First-principles data

When Mn$_{4}$WNb (P$\bar{3}$m1) is calculated with r²SCAN, the volume is 13 Å³ per atom. We ran PET-OMat-S (machine-learned potential) on LiGeP (R3m) and found that its volume is 19 Å³ per atom. When GaPd (Pm$\bar{3}$m) is calculated with LDA, the density of states within about 0.2 eV of the Fermi level is 0.323 states/eV per atom, the mean Fermi velocity is 8.942 10⁵ m/s, the shear modulus (Hill average) is 30.68 GPa, the Young's modulus (Hill average) is 86.98 GPa, the elastic constant C11 is 195.3 GPa and the elastic constant C12 is 165.9 GPa. We ran r²SCAN on Bi$_{3}$Sn$_{2}$Au$_{6}$Sb (Amm2) (-0.8% uniaxial strain along [001]) and found that its volume is 24 Å³ per atom. We ran GGA-PBEsol on Ga$_{5}$N$_{2}$As$_{2}$Sb (Cm) and found that its density of states within about 0.2 eV of the Fermi level is 0.110 states/eV per atom. We ran r²SCAN on InSc$_{2}$Se (R$\bar{3}$m) and found that its lattice constant a is 3.693 Å, its lattice constant c is 22.84 Å, its density is 5.239 g/cm³, its mean distance to the nearest neighbour is 2.780 Å, its shortest distance from In to its first shell of neighbours is 3.032 Å and its longest distance from In to its first shell of neighbours is 3.032 Å. When Si (Ia-3) (-3% uniaxial strain along [110]) is calculated with spline MEAM (force field), the energy relative to the unstrained cell is 11.19 meV/atom and the uniaxial stress, positive in tension is -5.300 GPa. We ran r²SCAN+D3(BJ) on C$_{2}$H$_{7}$N$_{3}$O$_{2}$ (P$\bar{1}$) (at 2 GPa) (remark: without LO-TO splitting) and found that its top optical phonon is 3315 cm⁻¹. We ran r²SCAN+D3(BJ) on Hf2Zr2Se7Te (Pm) and found that its volume is 26 Å³ per atom. When ReB3 (R-3m) (-3% biaxial strain in the (0001) plane) is calculated with r²SCAN, the density of states within about 0.2 eV of the Fermi level is 0.258 states/eV per atom and the mean in-plane stress, positive in tension is -18.37 GPa. We ran MACE-MPA-0 (machine-learned potential) on Fe$_{2}$VTiTa$_{4}$ (P4/mmm) and found that its volume is 16 Å³ per atom. When Cu10Au2In3Bi (Pmmm) is calculated with GGA-PBEsol, the energy of formation is 0.1 eV per atom. We ran GGA-PBEsol on PbAuLa (P6$_{3}$mc) and found that its volume is 26 Å³ per atom. When Bi$_{4}$InAlSe$_{8}$ (P2/m) is calculated with HSE06, the computed band gap is 0.0 eV. We ran r²SCAN on Ba$_{2}$CdPBi (Cmc2$_{1}$) (remark: doubtful: this method may have relaxed the cell to another structure than the given one) and found that its energy of formation is -1.0 eV per atom. We ran GGA-PBEsol on stannite copper cadmium tin selenide (I$\bar{4}$2m) (-2% uniaxial strain along [100]) and found that its energy relative to the unstrained cell is 1.045 meV/atom and its uniaxial stress, positive in tension is -0.665 GPa.